Calculated properties

According to ωB97M-V//ωB97X-D3(BJ), the gas-phase dissociation MoO2MeCl → MoO2Me + Cl (remark: not checked against measurements) has a bond dissociation energy at 0 K of 4.46 eV. According to CCSD(T)//ωB97X-D3(BJ), the reaction Al(SiH3)2(g) → Al(SiH3)(g) + SiH3(g) (remark: not checked against measurements) has a bond dissociation energy at 0 K of 1.63 eV. According to CCSD(T)//ωB97X-D3(BJ), the gas-phase dissociation Nb(OMe)2 → Nb(OMe) + OCH3 (remark: not checked against measurements) has a bond dissociation energy at 0 K of 5.39 eV. At the B2GP-PLYP-D3(BJ)//ωB97X-D3(BJ) level, the gas-phase dissociation Al(PH3) → Al + PH3 (remark: not checked against measurements) shows a bond dissociation energy at 0 K of 0.31 eV. According to ωB97M-V//ωB97X-D3(BJ), the gas-phase dissociation Ni(CO)2(NH3) → Ni(CO)2 + NH3 (remark: not checked against measurements) has a bond dissociation energy at 0 K of 0.88 eV. According to r2SCAN-D4//ωB97X-D3(BJ), the gas-phase dissociation SeH(CF3) → Se(CF3) + H (remark: not checked against measurements) has a bond dissociation energy at 0 K of 3.26 eV. At the r2SCAN-D4//ωB97X-D3(BJ) level, the gas-phase dissociation ZnEt(SMe) → ZnEt + SMe (remark: not checked against measurements) shows a bond dissociation energy at 0 K of 3.23 eV. At the ωB97M-V//ωB97X-D3(BJ) level, the gas-phase dissociation SiF2BrI → SiFBrI + F (remark: not checked against measurements) shows a bond dissociation energy at 0 K of 6.55 eV. At the B2GP-PLYP-D3(BJ)//ωB97X-D3(BJ) level, the dissociation of NiHBr into NiBr and H in the gas phase (remark: not checked against measurements) shows a bond dissociation energy at 0 K of 1.78 eV. At the B2GP-PLYP-D3(BJ)//ωB97X-D3(BJ) level, the dissociation of GaF3 into GaF2 and F in the gas phase (remark: not checked against measurements) shows a bond dissociation energy at 0 K of 5.14 eV. At the PBE0-D3(BJ)//ωB97X-D3(BJ) level, the gas-phase dissociation ZrMe3 → ZrMe2 + CH3 (remark: not checked against measurements; a ground state's spin is unsure) shows a bond dissociation energy at 0 K of 3.10 eV. At the r2SCAN-D4//ωB97X-D3(BJ) level, the gas-phase dissociation AlCpMe2 → AlMe2 + Cp (remark: not checked against measurements) shows a bond dissociation energy at 0 K of 3.23 eV. At the ωB97M-V//ωB97X-D3(BJ) level, the gas-phase dissociation BMe3(OH2) → BMe2(OH2) + CH3 (remark: not checked against measurements) shows a bond dissociation energy at 0 K of 4.35 eV. According to CCSD(T)//ωB97X-D3(BJ), the gas-phase atomization of RuH to Ru + H (remark: not checked against measurements; an atom's spin-orbit lowering may be too small) has a bond dissociation energy at 0 K of 2.63 eV. At the B2GP-PLYP-D3(BJ)//ωB97X-D3(BJ) level, the dissociation of TeO2Cl into TeO2 and Cl in the gas phase (remark: not checked against measurements) shows a bond dissociation energy at 0 K of 0.86 eV. According to r2SCAN-D4//ωB97X-D3(BJ), the dissociation of TiF3 into TiF2 and F in the gas phase (remark: not checked against measurements) has a bond dissociation energy at 0 K of 6.45 eV. According to B2GP-PLYP-D3(BJ)//ωB97X-D3(BJ), the gas-phase dissociation NbEtCl4 → NbCl4 + C2H5 (remark: not checked against measurements) has a bond dissociation energy at 0 K of 1.67 eV. At the CCSD(T)//ωB97X-D3(BJ) level, the gas-phase dissociation Os(OH)4 → Os(OH)3 + OH (remark: not checked against measurements; a ground state's spin is unsure) shows a bond dissociation energy at 0 K of 3.16 eV. According to CCSD(T)//ωB97X-D3(BJ), the gas-phase dissociation Hf(NEtMe) → Hf + NEtMe (remark: not checked against measurements; an atom's spin-orbit lowering may be too small) has a bond dissociation energy at 0 K of 3.99 eV. At the PBE0-D3(BJ)//ωB97X-D3(BJ) level, the dissociation of SbO2Br into SbO2 and Br in the gas phase (remark: not checked against measurements) shows a bond dissociation energy at 0 K of 2.02 eV. At the ωB97M-V//ωB97X-D3(BJ) level, the gas-phase dissociation BCl3(PMe3) → BCl3 + PMe3 (remark: not checked against measurements) shows a bond dissociation energy at 0 K of 1.25 eV. According to PBE0-D3(BJ)//ωB97X-D3(BJ), the reaction WO2(NH2)2(g) → WO2(NH2)(g) + NH2(g) (remark: not checked against measurements) has a bond dissociation energy at 0 K of 4.28 eV. According to ωB97M-V//ωB97X-D3(BJ), the gas-phase dissociation GeH2MeCl → GeH2Cl + CH3 (remark: not checked against measurements) has a bond dissociation energy at 0 K of 3.37 eV. At the CCSD(T)//ωB97X-D3(BJ) level, the gas-phase dissociation InMe2(O2CH) → InMe(O2CH) + CH3 (remark: not checked against measurements) shows a bond dissociation energy at 0 K of 2.80 eV. At the ωB97M-V//ωB97X-D3(BJ) level, the dissociation of SnBr2I into SnBrI and Br in the gas phase (remark: not checked against measurements) shows a bond dissociation energy at 0 K of 1.47 eV. At the PBE0-D3(BJ)//ωB97X-D3(BJ) level, the reaction Rh(C2H4)(CO)(g) → Rh(C2H4)(g) + CO(g) (remark: not checked against measurements) shows a bond dissociation energy at 0 K of 1.87 eV. According to B2GP-PLYP-D3(BJ)//ωB97X-D3(BJ), the gas-phase dissociation ZrEtCl → ZrEt + Cl (remark: not checked against measurements; a ground state's spin is unsure) has a bond dissociation energy at 0 K of 5.33 eV. According to ωB97M-V//ωB97X-D3(BJ), the dissociation of GaH2(NH3) into GaH(NH3) and H in the gas phase (remark: not checked against measurements) has a bond dissociation energy at 0 K of 1.91 eV. At the r2SCAN-D4//ωB97X-D3(BJ) level, the dissociation of CHF2CF2CH2F into CHF2CF2CH2 and F in the gas phase (parent molecule: 1,1,2,2,3-pentafluoropropane) (remark: not checked against measurements) shows a bond dissociation energy at 0 K of 4.49 eV. According to r2SCAN-D4//ωB97X-D3(BJ), the gas-phase dissociation SiF2(SMe) → SiF(SMe) + F (remark: not checked against measurements) has a bond dissociation energy at 0 K of 4.85 eV. At the B2GP-PLYP-D3(BJ)//ωB97X-D3(BJ) level, the gas-phase dissociation ScCl2(NHMe) → ScCl(NHMe) + Cl (remark: not checked against measurements) shows a bond dissociation energy at 0 K of 5.41 eV. According to PBE0-D3(BJ)//ωB97X-D3(BJ), the reaction Sn(SH)2(g) → Sn(SH)(g) + SH(g) (remark: not checked against measurements) has a bond dissociation energy at 0 K of 3.10 eV.